crystal & system & functional & remark & principal ⁶¹Ni hyperfine value (smallest in size) [MHz] & principal ⁶¹Ni hyperfine value (middle in size) [MHz] & principal ⁶¹Ni hyperfine value (largest in size) [MHz] & core-polarization part of the isotropic ⁶¹Ni hyperfine coupling [MHz] \\
\hline
diamond (C) & substitutional nickel atom, charge +1, spin 1/2, about C2v symmetry, nucleus: Ni with 4 C at 1.75 to 1.78 Å, part of the defect and with the most spin & DFT-HSE06 & transition-metal guests' couplings missed their lab check; much of the isotropic part may be the PAW potential's error; the orbital term is left out, and may be large & 9.51 & -88.2 & 92.0 & 12.5 \\